Calculated properties

Crystal & Space group & Case & Theory & Remark & Work function Φ [eV] \\
\hline
PdTi$_4$S$_8$(110) slab & I$\bar{4}$m2, tetragonal & 9.9 Å slab & TM & doubtful & 5.3 \\
Al$_5$NiCoRu$_3$(110) slab & P4mm, tetragonal & 4.2 Å slab & BEEF-vdW & - & 4.9 \\
SnInPd$_4$Ca$_2$(10$\bar{1}$0) slab & P$\bar{3}$m1, trigonal & 3.9 Å slab & GGA-PBEsol & - & 3.4 \\
Ca3NiIn3Ge2 & P-62m & (10-10) surface, 12.6 Å film & r²SCAN & - & 3.2 \\
NiMnSTe & R3m, rhombohedral & 2D sheet, 3 layers thick & rVV10 & doubtful & 4.9 \\
alpha-ZrSi(110) slab & - & 9.9 Å slab & SG4 & - & 3.9 \\
ZrGe$_3$(001) slab & Cmcm, orthorhombic & 5.7 Å slab & PBEsol+D3(BJ) & - & 4.4 \\
Cu$_2$PtCo(110) slab & P4mm, tetragonal & 3.8 Å slab & PBEsol+SOC & - & 5.1 \\
Ni$_7$Co$_4$Fe(001) slab & P$\bar{1}$, triclinic & 12.0 Å slab & r2SCAN+rVV10 & - & 5.1 \\
NiTiMg(100) slab & P4/nmm, tetragonal & 4.5 Å slab & GGA-PBEsol & - & 3.8 \\
Ru4Ni3 & C2/m & (001) surface, 7.6 Å film & r2SCAN+rVV10 & - & 4.9 \\
Ag3GeS4 & Pmn21 & (010) surface, 13.6 Å film & GAM & - & 6.0 \\
Cu$_2$Rh$_5$Mn(100) slab & I4/mmm, tetragonal & 9.4 Å slab & r²SCAN & doubtful & 4.8 \\
ZnAuNi$_2$(100) slab & I$\bar{4}$m2, tetragonal & 7.5 Å slab & BLYP & doubtful & 4.3 \\
Co$_3$Ru$_2$ & - & (100) slab, ~11 Å thick ({211} of the parent cubic lattice) & HISS & doubtful & 4.3 \\
Ru$_3$WTi$_4$(110) slab & P4/mmm, tetragonal & 10.8 Å slab & r²SCAN & - & 4.5 \\